orthorhombic NiPt2Zn (Cmmm); r²SCAN; elastic stiffness constant C11: 358 GPa; elastic stiffness constant C12: 181 GPa; elastic stiffness constant C13: 118 GPa; elastic stiffness constant C22: 253 GPa; elastic stiffness constant C23: 182 GPa; elastic stiffness constant C33: 353 GPa
tetragonal Mn2CoB2 (P4/mbm); r²SCAN; average volume per atom: 9.1 Å³ per atom
trigonal Cs3Cd2SnCl9 (P-3m1); r2SCAN+rVV10 shifted to the HSE06 gap; n(E ⊥ c) at 589 nm: 1.99; refractive index along the c axis at 589 nm: 2.00
tetragonal CaWO4 (I41/amd); r²SCAN; electron DOS mass mde: 1.2 m_e; Nc at 300 K: 3.2e+19 per cm³; energy separation to the next conduction band: 0.59 eV; mh*: 5.9 m_e; mdh*: 7.6 m_e; 300 K effective density of valence-band states NV: 5.2e+20 per cm³
rhombohedral Rb3Na3MgBr8 (R-3m); r2SCAN+rVV10; magnitude of the Na quadrupole coupling constant: 0.815 MHz; max. NQR freq. (Na): 0.409 MHz; electric field gradient Vzz at Mg: 0.151 ×10²¹ V/m²; η of the EFG at Mg: 0.00; magnitude of the Mg quadrupole coupling constant: 0.726 MHz; max. NQR freq. (Mg): 0.218 MHz
monoclinic HfAu6Zn5 (P2/m); r²SCAN; formation energy from the elements: -0.27 eV/atom
monoclinic Tl2Ni2TeO6 (C2/m); r2SCAN+U; hull distance: 15 meV atom⁻¹; ρ: 7.84 g/cc; DFT+SOC formation energy: -1.105 eV/atom
trigonal NiCoPuO6 (P-31c); r2SCAN+U shifted to the HSE06 gap; long-wavelength refractive index: 2.65; optical dielectric constant: 7.05; real refractive index (589 nm): 2.97; birefringence in the long-wavelength limit: 0.268; birefringence Δn at 589 nm: 0.276; direct absorption onset at α = 1 μm⁻¹: 2.27 eV